DFT results

Formula; Case; Functional; Remark; Result
thermal ALD of NiSi on Ni/Si-terminated NiSi(111) from NiCp(NO), then SiHCl3, then H2; doses: 10 Pa for 2 s then 100 Pa for 10 s then 100 Pa for 10 s, with 5 s purges; a mean-field microkinetic model on optB88-vdW//rev-vdW-DF2 (worse than guessing on published processes); "this model missed its lab check; the model has no sink for the precursor's carbon, so any that stays limits growth; saturation is unsure, as dense layers rebuild the surface; no growth of NiSi, with solid Si3N4 favoured; that may be false, as this functional puts deposition too far uphill"; "net growth per cycle (GPC) of Ni at 100 °C 0.00 atoms/nm²; net growth per cycle (GPC) of Si at 100 °C 0.00 atoms/nm²"
thermal ALD of Ni2Si on Ni-terminated δ-Ni2Si(100) (axes b < a < c) from Ni(tmeda)Cl2, then SiCl4, then H2; doses: 10 Pa for 2 s then 100 Pa for 10 s then 100 Pa for 10 s, with 5 s purges, tmeda: tetramethylethylenediamine; a mean-field microkinetic model on rev-vdW-DF2 (worse than guessing on published processes); "this model missed its lab check; growth from the precursor alone may be false; the model has no sink for the precursor's carbon, so any that stays limits growth; self-limited growth; the amount may depend on the film's assumed reach"; "net growth per cycle (GPC) of Ni at 100 °C 1.5 atoms/nm²; net growth per cycle (GPC) of Si at 100 °C 0.73 atoms/nm²"
thermal ALD cycle Ni(CH₂CHCH₂)₂ → purge → SiH₃Cl → purge for NiSi₂ on the Si-terminated (111) surface of NiSi₂; doses: 10 Pa for 2 s then 100 Pa for 10 s, with 5 s purges; a mean-field microkinetic model on r²SCAN+rVV10//rev-vdW-DF2 (worse than guessing on published processes); "this model missed its lab check; growth from the precursor alone may be false; the model has no sink for the precursor's carbon, so any that stays limits growth; saturation is unsure, as dense layers rebuild the surface; unlimited, CVD-like growth from an endless supply of gas, off the film's composition, with solid C favoured"; "net growth per cycle (GPC) of Ni at 300 °C 5.4 atoms/nm²; net growth per cycle (GPC) of Si at 300 °C 0.021 atoms/nm²; net growth per cycle (GPC) of Ni at 400 °C 250 atoms/nm²; net growth per cycle (GPC) of Si at 400 °C 2.5 atoms/nm²"